Simulation summary

Q: What does HSE06 give for a C dangling bond (backed by three Si, a C adatom over a second-layer C) with added F near the interface of nitrided SiO2 on the polar faces of 4H-SiC (0.4 Å into the amorphous SiO2 from interface 1, the Si face, (0001), of 4H-SiC against nitrided SiO2) (remark: one site in one model; a metastable level; a lower structure may be missing; this method missed its lab check)?
A: The E$_t$ − E$_v$ (+2/+1), 4H-SiC is 1.09 eV.